First-principles data

crystal  system  theory  remark  result
an O vacancy near the interface of amorphous Al2O3 on monolayer WSe2  5.8 Å into the amorphous Al2O3 from interface 1, at a site bonded to 4 Al  HISS  one site in one model; a metastable level in HSE06; the same calculation in HSE06 missed its lab check  E$_t$ − E$_V$ (+1/0, ML WSe$_2$) 1.50 eV
W substituting for Hf near the interface of amorphous HfO$_2$ on single-layer WSe$_2$  z = 5.9 Å into a-HfO$_2$ (z = 0 at interface 1), bonding neighbors: 7 O  HISS  one site in one model; one charge is only metastable; not converged with the cell's size; the same calculation in HSE06 missed its lab check  E$_t$ − E$_V$ (0/-1, ML WSe$_2$) 2.26 eV